{"formula": "bromine-modified monoclinic HfO2(-111) (formerly bare, O substituted by 2 Br, 0.8 per nm²)", "case": "recoil ejection of HfBr2 from the surface, kick along the outward normal to the group HfBr2 as a whole with ligands that it shared with its neighbours, which has 5 Hf-O and 3 Br-Hf bonds to the surface and whose Hf lies 1.98 Å below the highest atom, 1.31 nm² cell at 0 K, one trajectory after a recoil of 18.18 eV, the departing fragment being the kicked atoms with any ligands that hung on them, less any that have broken away", "xc": "r²SCAN molecular dynamics", "restoring (binding) force on the ejecting fragment at 16.56 fs [eV/Å]": 6.27, "restoring (binding) force on the ejecting fragment at 34.43 fs [eV/Å]": 6.53, "restoring (binding) force on the ejecting fragment at 55.43 fs [eV/Å]": 4.76, "restoring (binding) force on the ejecting fragment at 76.43 fs [eV/Å]": 4.17, "restoring (binding) force on the ejecting fragment at 103.42 fs [eV/Å]": 4.50, "restoring (binding) force on the ejecting fragment at 133.42 fs [eV/Å]": 2.62}
{"formula": "reaction Si(SiH3)F2-SiH3 + HF2⁻ (Si-Si cleavage, aqueous, Si cluster model)", "case": "4 further explicit waters, etchant at 1 mol/L, associative path", "xc": "LC-ωPBE-D3(BJ)/SMD//B3LYP-D4", "remark": "this method missed its lab check; the change with temperature is unreliable", "log10 of the reaction rate per bond in 1/s from the Eyring equation at 80 °C with 1 M etchant": 0.6}
{"formula": "reaction Si3H8* + F* → SiH3SiH2SiH2* + HF* on Si-terminated IrSi(011) (axes b < a < c) precovered with 5.1 F per nm²", "case": "1.57 nm² cell", "xc": "optB88-vdW//rev-vdW-DF2", "remark": "the same calculation in rev-vdW-DF2 missed its lab check on clean surfaces' barriers; the barrier may be too high, as the path starts above the reactants' lowest state; the layer rearranges into a higher form than its reference, and a lower one may exist; only an estimate, as no saddle converged; the clean surface's value is doubtful; further bonds break past the saddle", "change in transition-state energy from the clean surface, with both energies relative to the gas [eV]": 0.79}
{"formula": "In3AlAs4", "sg": "P-43m", "case": "Ir on In's site, an ordered alloy", "xc": "r²SCAN+rVV10", "remark": "this charge state isn't settled", "net atomic charge of Ir from Bader analysis, defect charge state 0 [e]": -0.19, "net atomic charge of Ir from Bader analysis, defect charge state -1 [e]": -0.27}
{"formula": "GaMe3 adsorbed on GaN(0001), with three F for every four top Ga atoms", "case": "coverage 0.95 per nm², intact", "xc": "r²SCAN+rVV10", "remark": "the slab has an unscreened polarization field; at best metastable, as a reacted form is lower in r2SCAN+rVV10; a bond of the surface opens", "shortest bond length between an C atom of the adsorbate and an Ga atom of the surface [angstrom]": 2.06, "shortest bond length between an Ga atom of the adsorbate and an F atom of the surface [angstrom]": 1.89, "largest change in Ga-C bond length on adsorption [angstrom]": 0.153, "largest change in C-H bond length on adsorption [angstrom]": 0.024}
{"formula": "amorphous SiO2 with surface densities of 2.1 OSi(CH3)3 per nm² and 2.1 OH per nm²", "case": "recoil ejection of OH from the surface, kick along the outward normal to the group OH as a whole, which has 1 O-Si bond to the surface and whose O lies 4.09 Å below the highest atom, 1.45 nm² cell at 0 K", "xc": "r²SCAN+rVV10 on r²SCAN geometries", "remark": "not checked against measurements; a learned potential made the glass", "neutral OH removal energy at frozen geometry [eV]": 6.15}
{"formula": "In-Ga-Zn oxide (amorphous, 3:1:1 metal atomic ratio)", "case": "O atom (bonded to 2 In and 2 Zn; 3.81 Å from the defect) at interstitial H (charge +1; as a hydroxyl; nearest metals In at 2.4 Å, Zn at 2.6 Å, In at 2.6 Å, In at 2.9 Å and Ga at 3.0 Å)", "xc": "HSE06 on r²SCAN geometries", "remark": "such values missed their lab check; a learned potential made the glass", "C_Q (e²qQ/h) of ¹⁷O [MHz]": 3.29}
{"formula": "gaseous CrCl", "case": "name: chromium monochloride", "xc": "binary-encounter-Bethe (BEB) theory on G0W0 levels//ωB97X-D3(BJ)", "remark": "not checked against measurements", "peak total electron-impact ionisation cross-section [Å²]": 8.53, "electron energy E_max at peak ionization cross section [eV]": 72}
{"formula": "θ-Al2O3", "case": "Si_i diffusion, path: the lowest for long-range travel along one line, charge 0", "xc": "r2SCAN meta-GGA", "remark": "not checked against measurements", "activation barrier for hopping [eV]": 0.33, "activation volume for migration (positive when the barrier increases with pressure) [Å3]": -1.2, "∂E_m/∂ε_biax in the (001) plane, tensile strain positive [meV/%]": 35, "strain derivative of the migration barrier for uniaxial stress along [100] (tensile strain positive) [meV/%]": -12}
{"formula": "bare W(110)", "case": "surface W atom (bonded to H and 10 W, and to C and Mo of the adsorbate; 0.1 Å above the adsorbate-free surface's top heavy atom) beside intact adsorbed Mo(C6H6)2, coverage 0.88 per nm²", "xc": "RPBE ΔSCF on r²SCAN+rVV10 geometries", "remark": "its lab check passed, but had no case like this; partly dissociated, with a bond stretched by over 18%", "BE(W 4f7/2) relative to the Fermi edge with single-line experimental calibration [eV]": 31.35, "W 4f7/2 chemical shift referenced to the substrate's own W 4f7/2 line [eV]": -0.05}
{"formula": "C diffusion along the coincidence interface of Rh(111) with TiN(001)", "case": "matched at 16:11 surface cells, rotated by 4.3°, TiN strained by 2.4% and -0.8%", "xc": "RPBE", "remark": "the same calculation in r2SCAN missed its lab check; an idealized interface", "interstitial C E_m ∥ [-101] [eV]": 1.24, "interstitial C E_m ∥ [1-21] [eV]": 1.24}
{"formula": "the reaction SiFI3* → SiI3* + F* on Mo/Si-terminated tetragonal MoSi2(110)", "xc": "RPBE//rev-vdW-DF2", "remark": "not checked against measurements", "reaction energy with each species adsorbed separately [eV]": 0.12}
{"formula": "a 2-atom Re cluster on θ-TaN(0001), with a full layer of NH in the places of the next N", "case": "lowest form found, unreacted with the surface", "xc": "RPBE", "remark": "the same calculation in r2SCAN+rVV10 missed its lab check; rests on an intact structure that is metastable against reacting with the surface; an idealized termination", "cluster binding energy per atom vs. separated adatoms on the surface (positive = bound) [eV]": 0.99, "adatom detachment energy (one atom, final state an isolated adatom) [eV]": 1.99, "energy per atom relative to the bulk metal [eV]": 3.77, "binding energy per atom relative to free atoms (positive = bound) [eV]": 3.28}
{"formula": "SiO2 over Si3N4", "case": "Si atom (bonded to 1 O at 1.71 Å, 3 N at 1.75 to 1.81 Å and 1 Se at 2.44 Å; bonded to the added Se; 2.0 Å into the amorphous Si3N4 from the interface) at an N dangling bond (backed by two Si) with Se in place of the N (charge -2; 3.7 Å into the amorphous Si3N4 from the interface) in a stack", "xc": "PBEsol ΔSCF on HSE06 geometries", "remark": "atoms' shifts narrowly missed their lab check; one small model of the interface; atoms move off their sites; the frozen core made Si's shifts 12% too large in test molecules", "Si 2p BE shift vs. the same atom without the defect [eV]": -1.79, "initial-state component of the Si 2p CLS vs. the same atom in the defect-free cell [eV]": -1.44, "core-hole screening contribution to the Si 2p shift with respect to the same atom in the absence of the defect [eV]": -0.35}
{"formula": "bare Cu(100)", "case": "ordered monolayer of the thiol C11H25NS (R-SH → RS* + ½ H2, R = 11-aminoundecyl), 3.94 molecules per nm², 1 per cell", "xc": "rev-vdW-DF2", "remark": "this kind of calculation missed its lab check; without the metal adatoms that real thiolates bind; such tilts were far too large", "angle between the chain axis and the surface normal [°]": 48}
{"formula": "RuOF4 on B-precovered Ru(0001) (23.6 B/nm²)", "case": "1.02 nm² cell", "xc": "rev-vdW-DF2", "remark": "it may split as it lands; the layer has a lower arrangement that the search missed; the search may have missed a lower arrangement of the layer", "adsorbate net charge from Bader charge analysis [e]": -2.61, "adsorption-induced work function shift Δφ [eV]": 0.44, "maximum harmonic vibrational wavenumber of the adsorbate [cm⁻¹]": 671}